formula, space group, functional, plasma frequency [eV], rms Fermi velocity [×10⁵ m/s], resistivity times mean free path [×10⁻¹⁶ Ω m²], lowest plasma frequency [eV], highest plasma frequency [eV], resistivity times mean free path along best axis [×10⁻¹⁶ Ω m²]
La₂Co₂Al, C2/c, DFT-r2SCAN, 1.78, 1.93, 32.5, 1.59, 1.98, 26.6